* PdNb2S5 [C2/m, No. 12], p-type conduction: r2SCAN + SOC (remark: The undoped crystal's own electrons and holes change the coefficient by 10 μV/K or more up to 10²¹ per cm³ at 300 K, up to 10²¹ at 600 K and up to 10²¹ at 900 K, and the second set's often at heavier doping and lower temperature too. Those values, of which some even have their sign reversed, hang on the overlap, and on giving electrons and holes the same relaxation time. r2SCAN can close a real gap. HSE06 gives these bands no gap) S (300 K, doping 1e+18 cm⁻³) 9 μV/K, S (300 K, doping 1e+19 cm⁻³) 9 μV/K, S (300 K, doping 1e+20 cm⁻³) 12 μV/K, S (300 K, doping 1e+21 cm⁻³) 20 μV/K